Within DFT (r2SCAN), a free-standing 0.58 nm diameter [2-1-10] nanowire of Pt2Al3 (P-3m1) (7 atoms per repeat, as Al4Pt3) (remark: magnetic here, unlike the bulk, perhaps spuriously) is found to have a mean change in bond length after relaxation, relative to the as-cut structure of -2.5 % and a maximum transverse internuclear separation d_max in the wire of 4.5 Å.